First-principles data

Calculations on substitutional Be on the Si site in 4H-SiC (space group P6_3mc) (4H polytype, charge -1, spin 1/2, on the hexagonal site of Si, about Cs symmetry, nucleus: C with 4 Si at 1.88 to 1.90 Å, 2.95 Å from the atom with the most spin) with HSE06 hybrid DFT yield a ¹³C hyperfine tensor eigenvalue with the smallest absolute value of 7.08 MHz, a ¹³C hyperfine tensor eigenvalue with the second-largest absolute value of 7.36 MHz, a ¹³C hyperfine tensor eigenvalue with the largest absolute value of 20.1 MHz and a core-polarization contribution to the ¹³C isotropic hyperfine coupling constant of -4.47 MHz.
With HSE06 hybrid DFT, we obtain for a substitutional Se dopant in cubic diamond (C) (charge -1, spin 1/2, about Cs symmetry, nucleus: C with 4 C at 1.51 to 1.55 Å, 3.78 Å from the atom with the most spin, mean of 2 alike) (remark: this charge is never the stable one; probably depends on the cell's size) a ¹³C hyperfine tensor eigenvalue with the smallest absolute value of 25.9 MHz, a ¹³C hyperfine tensor eigenvalue with the second-largest absolute value of 26.1 MHz, a ¹³C hyperfine tensor eigenvalue with the largest absolute value of 29.1 MHz and a core-polarization contribution to the ¹³C isotropic hyperfine coupling constant of -0.54 MHz.